Calculated properties

- CaAlF₆ (calcium aluminum fluoride) in No. 225, (001) surface plane, 12.1 Å slab: WC computed energy gap 0.0 eV
- SrO₄Cl₂ in No. 68: HSE06+D3 computed energy gap 4.4 eV
- PbCd₂SeTe₂ in No. 8: HSE12s computed energy gap 1.9 eV
- ordered GaTe₀.₅S₀.₅ in No. 12, atomically thin sheet, 2-layer slab: rVV10 computed energy gap 0.7 eV
- Y2Nb3C4 in C2/m: hybrid DFT (HSE06) computed energy gap 0.0 eV
- RhCu₃Ga₃ intermetallic in No. 176: HISS computed energy gap 0.0 eV
- CsK₂CdF₅ (cesium potassium cadmium fluoride) in No. 71: hybrid DFT (HSE06) computed energy gap 6.4 eV
- Y₂PbTe₄ (yttrium lead telluride) in No. 12, (001) surface plane, 20.4 Å slab: HSE12+SOC computed energy gap 1.0 eV
- Au₆Ag₂Zn₃ intermetallic in No. 12, (100) surface plane, 13.9 Å slab: hybrid DFT (HSE06) computed energy gap 0.0 eV
- FeIr₂Pt intermetallic in No. 119, (100) surface plane, 7.6 Å slab: hybrid DFT (HSE06) computed energy gap 0.0 eV
- Si3Ge2Sn in Cm, (010) surface, 6.0 Å film, hydrogen-capped: DFT (r2SCAN) computed energy gap 1.6 eV
- ordered CoGa₀.₅Al₀.₅ in No. 225: hybrid DFT (HSE06) computed energy gap 0.0 eV
- YIrGa intermetallic in No. 62, (001) surface plane, 3.8 Å slab: hybrid DFT (HSE06) computed energy gap 0.0 eV
- Pt2Pd5 in C2/m, (001) surface, 6.1 Å film: HSE12s computed energy gap 0.0 eV
- RbSe₃ (rubidium selenide) in No. 2: HSEsol computed energy gap 1.9 eV
- Y₄ZnGa₃ intermetallic in No. 44, (010) surface plane, 10.7 Å slab: HISS computed energy gap 0.0 eV
- RuPdGa₂ intermetallic in No. 225, (110) surface plane, 4.3 Å slab: hybrid DFT (HSE06) computed energy gap 0.0 eV
- Al₂BAs₃(010) surface in No. 44, 22.8 Å slab: optPBE-vdW computed energy gap 0.7 eV
- MgZr2 in C2/m, (10-11) surface, 8.2 Å film: DFT (PBEsol) computed energy gap 0.0 eV
- SbAsN₂O₂ in No. 1: mBJ computed energy gap 3.4 eV
- Ti₄VN₄ (titanium vanadium nitride) in No. 87, (001) surface plane, 8.4 Å slab: DFT (PBEsol) computed energy gap 0.0 eV
- La₂NiCuGe₂ (lanthanum nickel copper germanide) in No. 187, (112̄0) surface plane, 8.3 Å slab: hybrid DFT (HSE06) computed energy gap 0.0 eV
- Sc₅CuZn₄ intermetallic in No. 123: optPBE-vdW computed energy gap 0.0 eV
- Sr₂Rh intermetallic, (111)-oriented slab, thickness ≈ 8 Å, Ca substituted for the outermost Sr: WC computed energy gap 0.0 eV